DFT results

compound, space group, case, theory, mean outward relaxation of the nearest neighbours around the defect [angstrom], maximum host-atom displacement Δr_max [angstrom]
As3MoPTa3, "Cm, #8", "neutral vacancy on the tantalum sublattice (site 3 of 3), supercell size: 24 atoms", r²SCAN, -0.062, 0.117
CaH2O2, "P2_1/c, #14", "neutral vacancy on the hydrogen sublattice (site 2 of 2), supercell size: 40 atoms", HSE, 0.174, 0.181
K2YBiS4, P2/m, "neutral Y-on-K antisite (site 2 of 2), 32-atom cell", r²SCAN, -0.261, 0.329
AgBa2Pt3Sn4, "P-4m2, #115", "neutral tin on the platinum site (5-fold site), supercell size: 30 atoms", r²SCAN, 0.190, 0.472
Ag5Cu6NiSn4, "Pm, #6", "neutral vacancy on the silver sublattice (site 4 of 5), supercell size: 32 atoms", GGA-PBEsol, -0.088, 0.251
Mg11YCu, C2/m, "neutral Y-on-Cu antisite, 52-atom cell", r²SCAN, 0.198, 0.251
Ge2Si3Sn, "Pm, #6", "neutral vacancy on the tin sublattice (next to 1 Ge and 3 Si), supercell size: 24 atoms", r²SCAN, -0.744, 2.612
Hf5Ru6Sn, "Immm, #71", "neutral vacancy on the ruthenium sublattice (14-fold site), supercell size: 24 atoms", r²SCAN, -0.021, 0.089
K8Na3Tl13, R-3m, "neutral K vacancy (16-fold site), 24-atom cell", r²SCAN, -0.054, 0.395
H-type lanthanum disilicate, "P-1, #2", "neutral vacancy on the lanthanum sublattice (site 2 of 4), supercell size: 44 atoms", r²SCAN, 0.164, 0.492
C2SiTi, "P-4m2, #115", "neutral titanium on the silicon site, supercell size: 32 atoms", r²SCAN, 0.105, 0.114
AgCl2K5O2, "Cmmm, #65", "neutral vacancy on the potassium sublattice (14-fold site), supercell size: 30 atoms", r²SCAN, 0.080, 0.278
SrMg2In9, P4/mmm, "neutral Sr-on-Mg antisite, 24-atom cell", r²SCAN, 0.079, 0.272
Al2B2Fe, "P4/mbm, #127", "neutral vacancy on the aluminum sublattice, supercell size: 40 atoms", GGA-PBEsol, 0.000, 0.080
Al3In2PSb4, "Imm2, #44", "neutral phosphorus on the antimony site (site 1 of 4), supercell size: 50 atoms", r²SCAN, -0.207, 0.209
Ga3La2Pt4Sc, "P-4m2, #115", "neutral scandium on the platinum site (site 2 of 3), supercell size: 30 atoms", r²SCAN, 0.155, 0.203